DFT results

monoclinic V5Pt (space group C2/m); r²SCAN; energy of formation: -0.3 eV/atom
rhombohedral In2Si5 (space group R-3m); PBEsol (remark: doubtful); density of states within about 0.2 eV of the Fermi level: 0.372 states/eV per atom
Ga7AlTe3Se5 (space group P3m1), at 4 GPa; HSE06+D3; volume: 24 Å³/atom
trigonal CaEu2Al6Ge6 (space group P-31m); PBEsol; volume: 21 Å³/atom
monoclinic cesium diuranate (space group C2/m), +0.75% biaxial strain in the (001) plane; PBEsol; calculated smallest direct gap: 1.567 eV
tetragonal La3AgN3 (space group P4/mmm); MACE-MPA-0 (machine-learned potential) (remark: without LO-TO splitting); top optical phonon: 423 cm-1
Pb2HgS2Cl2 (space group C2/m); HSE06; volume: 32 Å³/atom
trigonal BaZn2As2 (space group P-3m1); vdW-DF-cx; calculated smallest direct gap: 0.280 eV
ZrTe2 (space group P63mc); r2SCAN+D3(BJ); calculated band gap: 0.0 eV
monoclinic C4H9PO4S (space group Pc); HSE06+D3; calculated band gap: 5.4 eV
monoclinic PtV2Se6 (space group C2/m), spins ferromagnetic; rev-vdW-DF2; volume: 20 Å³/atom
NbNi (space group Pmma); r²SCAN; volume: 14 Å³/atom
rhombohedral Si5GeSn4 (space group R3m); HSE06 (remark: doubtful); calculated band gap: 0.3 eV
tetragonal Ga5Al2Sb7 (space group I-4m2), +2.4% uniaxial strain along [001]; PBEsol (remark: doubtful: the gap is so narrow that the bands may be inverted); hole mass (harmonic mean over directions): 0.046 m_e
trigonal B4NAsSb2 (space group P3m1); HSE06 (remark: doubtful: it includes the strain energy of another functional's geometry); energy of formation: 0.6 eV/atom
rhombohedral Ta2V3W (space group R-3m); MS1 (remark: doubtful: the average over energy may be far from the value at the Fermi level itself, and can even change the other way); density of states within about 0.2 eV of the Fermi level: 0.580 states/eV per atom
monoclinic C7H3F2N (space group P21/m), at 1 GPa; G0W0+BSE; binding energy of the lowest direct exciton: 1.476 eV; energy of the lowest bright exciton: 4.271 eV; refractive index at 589 nm with excitons: 1.743
Ag2PdO2 (space group Immm), +2% biaxial strain in the (010) plane, other dimensions held; r²SCAN; lowest optical phonon at the zone centre (negative if imaginary): 34.44 cm⁻¹
rhombohedral Mg2HfGeO6 (space group R3), +3.6% uniaxial strain along [0001], other dimensions held; PBEsol; mean electron mass: 0.42 m_e
tetragonal K3SiF7 (space group P4/mbm); r²SCAN; calculated smallest direct gap: 7.149 eV
tetragonal BaSrPb (space group P4/nmm); PET-OMat-S (machine-learned potential) (remark: without LO-TO splitting); top optical phonon: 123 cm-1
rhombohedral MgLa2Te4 (space group R-3m); r2SCAN+rVV10; mean electron mass: 0.54 m_e
Mo2RuCo3 (space group R-3m); PET-OMat-S (machine-learned potential); energy of formation: 0.1 eV/atom
rhombohedral Pb3Ge2O7 (space group R-3c); SevenNet-0 (machine-learned potential); shear modulus (Hill average): 8.59 GPa; Young's modulus (Hill average): 22.51 GPa; elastic constant C11: 20.44 GPa; elastic constant C12: 9.37 GPa; elastic constant C13: 22.02 GPa; elastic constant C33: 82.31 GPa
monoclinic Sn3PbO8 (space group Pm), +1% biaxial strain in the (001) plane; LDA; median energy of the optical transitions: 5.943 eV
tetragonal iron digermanide (space group I4/mcm), +1% uniaxial strain along [100]; r²SCAN; volume: 14 Å³/atom
orthorhombic C2N2Te3 (space group Pnma), +2.4% biaxial strain in the (100) plane; HSEsol; calculated smallest direct gap: 2.300 eV
triclinic CoGe2F6 (space group P-1), on the lattice of CrGe2F6; evGW0@r2SCAN; calculated band gap: 6.3 eV
Fe3Ir (space group P4/mmm), +3.6% biaxial strain in the (001) plane, other dimensions held; r²SCAN; density of states within about 0.2 eV of the Fermi level: 0.439 states/eV per atom; spin polarisation near the Fermi level: -43.25 %; largest spin moment on one atom: 3.234 μB
orthorhombic In5GaN4Sb2 (space group Pmm2); PBEsol; density of states within about 0.4 eV of the Fermi level: 0.166 states/eV per atom
cubic MoPd12 (space group Im-3); PET-OMat-S (machine-learned potential); energy of formation: 0.0 eV/atom
cubic MoPt3 (space group Pm-3m), +1.5% biaxial strain in the (001) plane, other dimensions held; LDA; net moment: 0.0 μB/atom